Computed values

Task: estimate the CHGNet 0.3.0 (machine-learned potential) result for MgGa2S2Se2 (C2) (+1.5% biaxial strain in the (001) plane).
Answer: total energy per atom referenced to zero strain 1.518 meV atom⁻¹ and mean in-plane stress (negative in compression) 0.669 GPa